First-principles data

compound & space group & system & method & remark & energy of formation [eV] \\
\hline
Y2Pd3CuGa4 & P-4m2 & neutral Pd vacancy (5-fold site), 30-atom cell, from the pure elements & SOGGA & doubtful: it includes the strain energy of another functional's geometry & 1.81 \\
In2Ga2S3Te & P3m1 & neutral Te-on-S antisite (site 3 of 3), 32-atom cell, from the pure elements & r2SCAN+D3(BJ) & - & 0.55 \\
Mg3WRh4 & I4/mmm & neutral Rh-on-W antisite, 32-atom cell, from the pure elements & DFT-r2SCAN & - & 0.91 \\
strontium copper arsenide SrCuAs & I4$_{1}$md & neutral copper-on-arsenic antisite defect (CuAs), 54-atom supercell, elemental reference states & PET-OMat-S (machine-learned potential) & - & 2.72 \\
ScAl$_{2}$B$_{3}$N$_{6}$ & Cm & neutral interstitial boron ($\mathrm{B_{i}}$), 36-atom supercell, elemental reference states & r2SCAN+D3(BJ)-ATM & doubtful: a reported test of magnetic order or of stability may not show what is said of it & 0.66 \\
Hf4IrZn3 & Pmmm & neutral Hf vacancy (next to 6 Hf, 2 Ir and 6 Zn), 32-atom cell, from the pure elements & r2SCAN+SOC & doubtful: it includes the strain energy of another functional's geometry & 1.47 \\
Co-Pd-Ni compound Co$_{3}$PdNi$_{2}$ & P$\bar{6}$m2 & neutral cobalt-on-palladium antisite defect (CoPd), 54-atom supercell, elemental reference states & MACE-MPA-0 (machine-learned potential) & - & -0.45 \\
yttrium scandium niobium germanide YScNb$_{2}$Ge$_{2}$ & P4mm & neutral germanium vacancy defect (VGe) (next to 4 Nb, 1 Sc and 4 Y), 24-atom supercell, elemental reference states & PET-OMAD-S (machine-learned potential) & - & 3.64 \\
Ru-Rh-Pt-Al compound RuRhPtAl$_{3}$ & Amm2 & neutral rhodium-on-platinum antisite defect (RhPt), 24-atom supercell, elemental reference states & LAK & doubtful: it includes the strain energy of another functional's geometry & -0.22 \\
calcium cobalt copper nitride Ca$_{2}$CoCuN$_{2}$ & Pmmm & neutral copper-on-calcium antisite defect (CuCa), 24-atom supercell, elemental reference states & DFT-r2SCAN & - & 3.95 \\
SrCo2N2 & I4/mcm & neutral Sr vacancy, 30-atom cell, from the pure elements & SevenNet-l3i5 (machine-learned potential) & - & 2.75 \\
TiPt2Ga & Pmmn & neutral Ga vacancy, 32-atom cell, from the pure elements & PET-OMat-S (machine-learned potential) & - & 1.29 \\
TiPt4Se5Te5 & P3m1 & neutral Te vacancy (site 3 of 5), 45-atom cell, from the pure elements & DFT-r2SCAN & doubtful: it includes the strain energy of another functional's geometry & 1.25 \\
La-Y-Sn compound La$_{3}$Y$_{2}$Sn$_{3}$ & P6$_{3}$/mcm & neutral yttrium vacancy defect (VY), 32-atom supercell, elemental reference states & SCAN+rVV10 & doubtful: it includes the strain energy of another functional's geometry & 1.98 \\
Mo$_{4}$S$_{4}$Se$_{3}$Te & Cm & neutral interstitial tellurium ($\mathrm{Te_{i}}$), 24-atom supercell, elemental reference states & r2SCAN+D3(BJ) & - & 2.93 \\
ScPd14Au & P4/mmm & neutral Pd vacancy (site 2 of 5), 32-atom cell, from the pure elements & DFT-PBEsol & - & 1.14 \\
Ba$_{2}$CdSe$_{2}$F$_{2}$ & P$\bar{4}$m2 & neutral barium vacancy defect (VBa), 28-atom supercell, elemental reference states & DFT-HSE06 & doubtful: it includes the strain energy of another functional's geometry & 7.91 \\
Ti2Ni9Zn & P4/mmm & neutral Ni-on-Zn antisite, 48-atom cell, from the pure elements & DFT-r2SCAN & doubtful: it includes the strain energy of another functional's geometry & 0.50 \\
Ni8Si & I4/mmm & neutral H interstitial, 27-atom cell, Ni-rich & r2SCAN+rVV10 & doubtful: it includes the strain energy of another functional's geometry & 0.02 \\
tantalum titanium oxide Ta$_{2}$TiO$_{6}$ & P4$_{2}$/mnm & neutral tantalum-on-titanium antisite defect (TaTi), 36-atom supercell, elemental reference states & r2SCAN+rVV10 & - & 2.01 \\
Zn$_{8}$STe$_{7}$ & R3m & neutral tellurium vacancy defect (VTe) (site 6 of 7), 48-atom supercell, elemental reference states & r2SCAN+D3(BJ)-ATM & doubtful: it includes the strain energy of another functional's geometry & 3.53 \\
ZrTi3N & Pm-3m & neutral Zr vacancy, 35-atom cell, from the pure elements & PET-OMat-S (machine-learned potential) & - & 2.18 \\
La2RuPt3As4 & P-4m2 & neutral As vacancy (site 3 of 3), 30-atom cell, from the pure elements & DFT-r2SCAN & - & 3.29 \\
W-Pt-Au compound WPt$_{6}$Au & P4/mmm & neutral tungsten-on-gold antisite defect (WAu), 32-atom supercell, elemental reference states & DFT-HSE06 & doubtful: it includes the strain energy of another functional's geometry & -0.34 \\
FeNiSnO4 & Imma, orthorhombic & neutral Fe vacancy (V_Fe), 28-atom simulation cell, with respect to the elemental phases & DFT-r2SCAN & doubtful & 1.17 \\
Sn$_{2}$Ge$_{3}$SiN$_{8}$ & R3m & neutral tin vacancy defect (VSn) (4-fold site), 28-atom supercell, elemental reference states & PET-OMat-S+D3(BJ) (machine-learned potential) & - & 8.11 \\
La-In-Ga compound La$_{3}$In$_{3}$Ga & P$\bar{1}$ & neutral indium-on-gallium antisite defect (InGa), 28-atom supercell, elemental reference states & MACE-MPA-0 (machine-learned potential) & - & 0.21 \\
V-Ir compound V$_{7}$Ir & I4/mmm & neutral iridium-on-vanadium antisite defect ($\mathrm{Ir_{V}}$) (site 1 of 3), supercell size: 32 atoms, chemical potential limit: V-rich & DFT-r2SCAN & - & 1.21 \\
Ta-Nb-Co-Ni compound TaNbCo$_{5}$Ni & P4/mmm & neutral nickel vacancy defect (VNi), 32-atom supercell, elemental reference states & r2SCAN+rVV10 & doubtful: it includes the strain energy of another functional's geometry & 2.41 \\
copper zinc germanide Cu$_{14}$ZnGe & Amm2 & neutral copper vacancy defect (VCu) (site 4 of 7), 48-atom supercell, elemental reference states & PET-OMat-S (machine-learned potential) & - & 0.96 \\
Ba-Zn-In compound BaZnIn$_{6}$ & P4/mmm & neutral barium vacancy defect (VBa), 32-atom supercell, elemental reference states & DFT-PBEsol & - & 2.82 \\
Ta-Pd compound Ta$_{3}$Pd & Pm$\bar{3}$n & neutral tantalum vacancy defect (VTa), supercell size: 32 atoms, chemical potential limit: Pd-rich & DFT-HSE06 & doubtful: it includes the strain energy of another functional's geometry & 2.33 \\